Crystal	Space group	System	Method	Remark	Electron effective mass m* [m0]
O1-nickel dioxide	-	sheared by +2.25% between the [11-20] and [1-100] axes	LDA	doubtful	0.64
triclinic C<sub>14</sub>H<sub>12</sub>Br<sub>4</sub>	P-1	1 GPa	rVV10	-	0.88
Tl3SeO4F	I4/mcm	-	PBEsol	doubtful	0.78
trigonal ZrW<sub>2</sub>O<sub>8</sub> (zirconium tungstate)	P-3m1	-	rev-vdW-DF2	-	0.81
orthorhombic scandium gallium aluminum phosphide (Sc<sub>3</sub>Ga<sub>2</sub>Al<sub>3</sub>P<sub>8</sub>)	Cmm2	under biaxial strain of +0.8% in the (001) plane	LDA	-	0.32
C14H16Cl2N2O6	P-1	at 4 GPa	r2SCAN+D3(BJ)	doubtful	6.24
monoclinic Al<sub>2</sub>MgSe<sub>2</sub>Te<sub>2</sub>	C2	-	LDA	-	0.23
ordered MoSSe<sub>0.5</sub>Te<sub>0.5</sub>	-	two-dimensional structure	r2SCAN+rVV10	-	0.54
triclinic Ga<sub>2</sub>TeSe<sub>2</sub>	P1	+2.4% equibiaxial strain in (001), other strain components zero	GLLB-SC	-	0.19
CsMg2Cd2As3	P-4m2	-	v2-sregTM	doubtful	0.37
trigonal thallium nickel aluminum fluoride (TlNiAlF<sub>6</sub>)	P312	-	HSE06	-	4.35
wolframite-type indium vanadate	P2/c	under biaxial strain of +0.8% in the (001) plane	r²SCAN	-	2.48
triclinic cadmium zinc mercury sulfide (Cd<sub>4</sub>ZnHgS<sub>6</sub>)	P1	-	PBEsol	-	0.10
MgZn6Te7	R3m	-	r²SCAN	-	0.12
BaAl2GeO6	R-3	-	PBEsol	-	0.48
Yb2O2S	P-3m1	at 3 GPa	r²SCAN	-	0.65